First-principles data

compound & symmetry & case & functional & remark & result & lab value \\
\hline
Mg3Ni2Al9 & Immm & - & r²SCAN+rVV10 & - & ρ 3.12 g/cm3; energy relative to the most stable decomposition products 116 meV/atom; cohesive energy (E$_{coh}$) 3.62 eV per atom; Fermi-level density of states 0.29 per eV per atom & - \\
perovskite NdVO$_3$ & - & - & r2SCAN & - & minimum optical phonon frequency at q = 0 91 cm⁻¹ & - \\
Zr$_2$Nb$_3$Re & R$\bar{3}$m & - & r2SCAN & - & compression modulus 170 GPa & - \\
Tm$_2$N & R$\bar{3}$m & (0001)-oriented surface & RPA, on RPBE's structures & - & E$_{ads}$^RPA(CO) -2.14 eV & - \\
monoclinic HfO2 & P21/c & neutral O vacancy & r2SCAN & - & vacancy formation energy of the most electronegative element 6.77 eV; change in net magnetic moment per vacancy 0.00 Bohr magnetons & - \\
HoIn & Pm$\bar{3}$m & - & PBEsol & - & ΔH$_f$ -0.51 eV per atom & - \\
BaAl$_3$Si & I4mm & (110)-oriented surface & PBEsol & - & E$_{surf}$ 0.88 J/m² & - \\
Fe2P-type Ni$_2$P & - & - & r²SCAN+rVV10 & - & ΔH$_f$ -0.51 eV per atom & formation enthalpy -44 kcal/mol, or -0.636 eV/atom (298 K) \\
Li$_4$AlZrSi$_2$O$_8$(PO$_4$) & Cc & - & r2SCAN & - & mean atomic volume 11.1 Å³ per atom & - \\
LiNdSn$_2$O$_6$ & Pmc2$_1$ & - & r2SCAN & 4f moments left out & magnetization M 0.00 Bohr magnetons per atom & - \\
SrSn$_2$O$_3$ & Pcca & - & DD-r²SCANH with spin-orbit coupling & - & energy by which the lowest direct gap exceeds the band gap with the DD-r2SCANH functional 0.25 eV & - \\
MgCd2S3 & Cmc21 & - & a search for surface states (r²SCAN+rVV10) & may differ on a face or cut of like energy & theoretical extent of unoccupied surface states into the band gap 0.00 eV; theoretical band gap narrowing due to occupied surface states 0.06 eV; theoretical total in-gap energy width of surface states 0.06 eV & - \\
ordered Mg$_{0.25}$Cd$_{0.25}$Zn$_{0.5}$Se & I$\bar{4}$ & - & r²SCAN+rVV10 & - & ΔH$_f$ -0.95 eV per atom & - \\
Ag$_8$Ta$_3$Nb$_4$AsO$_{24}$ & I4/mmm & (100)-oriented surface & r2SCAN & - & E$_{surf}$ 0.98 J/m² & - \\
Na$_2$LiNi$_3$O$_6$ & P$\bar{1}$ & - & r²SCAN+U & - & ρ 4.78 g/cm3; energy relative to the most stable decomposition products 20 meV/atom & - \\
V9O17 & P-1 & - & r²SCAN+U & - & theoretical band gap 0.06 eV & - \\